Calculations on V9Co2As4 in P4/mbm with DFT-PBE yield a lattice parameter a of 11.11 Å and a unit-cell edge length c of 3.339 Å.

Calculations on WMoCo6 in P-6m2 with DFT-PBE yield a lattice parameter a of 5.103 Å, a unit-cell edge length c of 4.087 Å, a crystal density of 11.41 g/cm³ and a mean NN distance of 2.496 Å.

Calculations on Mn3CuV2O9 in P3c1, trigonal with PBE+U yield a lattice parameter a of 5.201 Å and a unit-cell edge length c of 14.31 Å.

Calculations on Zn2InAl3O8 in Cm, monoclinic ((100) biaxial strain, ε = -1.5%) with DFT-PBE yield a lattice parameter a of 17.45 Å, a unit-cell parameter b of 3.132 Å, a unit-cell edge length c of 5.463 Å, a crystal density of 5.088 g/cm³, a mean NN distance of 1.920 Å and a shortest Al–X distance (X in the first shell) of 1.800 Å.

Calculations on PtNi3Si4 in R3 (+0.8% uniaxial strain along [0001]) with DFT (LDA) yield a lattice parameter a of 6.448 Å, a unit-cell edge length c of 7.894 Å, a crystal density of 8.474 g/cm³, a mean NN distance of 2.347 Å, a shortest Si–X distance (X in the first shell) of 2.325 Å and a d_max from Si to its first coordination shell of 2.987 Å.

With DFT-PBE, we obtain for VTaO4 in Cmmm, orthorhombic (+2.4% [001] uniaxial strain) a lattice parameter a of 6.562 Å, a unit-cell parameter b of 6.683 Å, a unit-cell edge length c of 3.109 Å, a crystal density of 7.208 g/cm³, a mean NN distance of 2.006 Å and a shortest V–X distance (X in the first shell) of 2.021 Å.

Calculations on a two-dimensional crystal of Hf2VSe6 with DFT-PBEsol yield a lattice parameter a of 3.579 Å, a unit-cell parameter b of 18.59 Å, a mean NN distance of 2.570 Å, a thickness excluding van der Waals radii of 3.230 Å, a shortest Hf–X distance (X in the first shell) of 2.609 Å and a d_max from Hf to its first coordination shell of 2.678 Å.

With DFT-PBEsol, we obtain for InCuO in Cmme, orthorhombic a lattice parameter a of 5.944 Å, a unit-cell parameter b of 8.502 Å, a unit-cell edge length c of 4.043 Å, a crystal density of 6.318 g/cm³ and a mean NN distance of 1.992 Å.

Calculations on ZnV2O6 in C2, monoclinic with DFT-PBE (remark: doubtful: this method may have relaxed the cell to another structure than the given one) yield a lattice parameter a of 10.23 Å, a unit-cell parameter b of 3.656 Å, a unit-cell edge length c of 6.885 Å, a crystal density of 3.396 g/cm³, a mean NN distance of 1.749 Å and a lattice parameter β (conventional cell) of 92.32 deg.

Calculations on W3Mo3B2P2 in Amm2, orthorhombic ((001) biaxial strain, ε = +2%) with DFT-PBEsol yield a lattice parameter a of 3.133 Å, a unit-cell parameter b of 9.955 Å, a unit-cell edge length c of 8.316 Å, a crystal density of 11.82 g/cm³, a mean NN distance of 2.245 Å and a shortest W–X distance (X in the first shell) of 2.316 Å.

With PBE+D3(BJ), we obtain for W2Mo2Se3Te5 in Pm, monoclinic (+0.5% [010] uniaxial strain) a lattice parameter a of 6.127 Å, a unit-cell parameter b of 3.413 Å, a unit-cell edge length c of 13.03 Å, a crystal density of 8.746 g/cm³, a mean NN distance of 2.656 Å and a shortest Se–X distance (X in the first shell) of 2.529 Å.

Calculations on NbW3S7Se in Cm, monoclinic with PBE+D3(BJ) yield a lattice parameter a of 24.78 Å, a unit-cell parameter b of 3.207 Å, a unit-cell edge length c of 5.558 Å, a crystal density of 7.310 g/cm³, a mean NN distance of 2.422 Å and a lattice parameter β (conventional cell) of 102.9 deg.